Computed values

When a substrate-free ZrO2 film with a thickness of 8 cation layers, cut parallel to the (011) plane of the polar Pca21 crystal (polar along c, each face carrying 4 H2O per 38 Å² surface cell) is calculated with one-shot HSE06 on r²SCAN+rVV10 orbitals and geometries (remark: not checked against measurements; includes the effect of the field from its faces' net charge), the slab energy in excess of the bulk crystal and free H2O at 0 K, divided by the total area of both surfaces is -0.210 J m-2 and the E_rel w.r.t. monoclinic P21/c bulk and H2O(g) at 0 K is 0.3 meV per cation.